Fe-Co-Ga compound FeCoGa2 (P2_1)
functional: DFT (LDA)
DOS within ~0.2 eV of EF: 0.964 states/eV per atom
DOS spin polarization near EF: -29.74 %
maximum local spin moment: 1.847 Bohr magnetons